[PBEsol on HSE06 geometries] rutile titanium dioxide (space group P42/mnm), Pd_Ti center, charge +1, spin 1/2, about C1 symmetry, nucleus: Ti with 6 O at 1.82 to 2.19 Å, 2.19 Å from the atom with the most spin (remark: hardly checked against measurements for such a metal; a lower, rearranged state exists): ⁴⁷Ti Fermi contact term a_iso = 1.27 MHz, ⁴⁷Ti anisotropic hyperfine coupling b (A∥ = a + 2b) = -0.08 MHz